First-principles data

We ran rev-vdW-DF2//r2SCAN+rVV10 on an inhibitor layer of trimethoxy(phenyl)silane (bound by SiPh(OMe)3 + H* → SiC8H11O2* + CH4O) on non-crystalline HfO2 with 6.7 surface OH groups per square nanometer (slab cell with a surface area of 1.19 nm²) (remark: r2SCAN+rVV10 missed its lab check on layers' densities and losses; one patch of a glass that a learned potential made; sensitive to the site) and found that its reaction energy per added molecule (from 0 to 0.8 per nm²) is -1.01 eV, its reaction energy per added molecule (from 0.8 to 1.7 per nm²) is -0.84 eV, its reaction energy per added molecule (from 1.7 to 2.5 per nm²) is -0.36 eV and its reaction energy per added molecule (from 2.5 to 3.3 per nm²) is 0.91 eV. We ran optB88-vdW//r2SCAN+rVV10 on an inhibitor layer of CF3C2H4SH (bound by CF3C2H4SH + NH2* → C3H4SF3* + NH3) on amorphous Si3N4 surface with 4.3 NH2 nm⁻² and 4.3 NH nm⁻² (slab cell with a surface area of 1.16 nm²) (remark: r2SCAN+rVV10 missed its lab check on layers' densities and losses; one patch of a glass that a learned potential made; the slab has a lower form; this layer may not form) and found that its reaction energy per added molecule (from 0 to 0.9 per nm²) is -0.51 eV, its reaction energy per added molecule (from 0.9 to 1.7 per nm²) is -0.47 eV, its reaction energy per added molecule (from 1.7 to 2.6 per nm²) is -0.50 eV, its reaction energy per added molecule (from 2.6 to 3.4 per nm²) is -0.13 eV and its reaction energy per added molecule (from 3.4 to 4.3 per nm²) is 0.35 eV.